{"formula": "Fe9Al2Zn", "sg": "#164", "xc": "PET-OMat-S (machine-learned potential)", "minimum optical phonon frequency ω_min at the Γ point (imaginary modes negative) [cm-1]": 120.6}
{"formula": "Hf2ZnAl", "sg": "#47", "xc": "GAM", "minimum optical phonon frequency ω_min at the Γ point (imaginary modes negative) [cm-1]": 94.58}
{"formula": "InSnO3", "sg": "#162", "xc": "PBEsol", "minimum optical phonon frequency ω_min at the Γ point (imaginary modes negative) [cm-1]": 96.47}
{"formula": "Bi3RuAl2O9", "sg": "#164", "xc": "SevenNet-l3i5 (machine-learned potential)", "minimum optical phonon frequency ω_min at the Γ point (imaginary modes negative) [cm-1]": -208.1}
{"formula": "PbSi7C2", "sg": "#44", "xc": "PET-OMat-S (machine-learned potential)", "minimum optical phonon frequency ω_min at the Γ point (imaginary modes negative) [cm-1]": 37.34}
{"formula": "LaYScAlO6", "sg": "R3", "xc": "MACE-MPA-0+D3(BJ) (machine-learned potential)", "minimum optical phonon frequency ω_min at the Γ point (imaginary modes negative) [cm-1]": 118.8}
{"formula": "AgAu2InSn2", "sg": "#115", "xc": "PBEsol", "minimum optical phonon frequency ω_min at the Γ point (imaginary modes negative) [cm-1]": 37.76}
{"formula": "CsNaLiNiO2", "sg": "#119", "xc": "PBEsol", "minimum optical phonon frequency ω_min at the Γ point (imaginary modes negative) [cm-1]": -164.5}
{"formula": "TaMoCo", "sg": "P3m1", "xc": "MACE-MPA-0 (machine-learned potential)", "minimum optical phonon frequency ω_min at the Γ point (imaginary modes negative) [cm-1]": 36.29}
{"formula": "USeAs", "sg": "#129", "xc": "r2SCAN", "remark": "doubtful", "minimum optical phonon frequency ω_min at the Γ point (imaginary modes negative) [cm-1]": 57.89}
{"formula": "CoPdSe3", "sg": "#161", "xc": "PET-OMAD-S (machine-learned potential)", "minimum optical phonon frequency ω_min at the Γ point (imaginary modes negative) [cm-1]": 106.5}
{"formula": "Mo5RhPt2", "sg": "#156", "xc": "MACE-MPA-0 (machine-learned potential)", "minimum optical phonon frequency ω_min at the Γ point (imaginary modes negative) [cm-1]": -58.88}